face-centered cubic actinium / r²SCAN+D3(BJ)-ATM / calculated energy gap 0.00 eV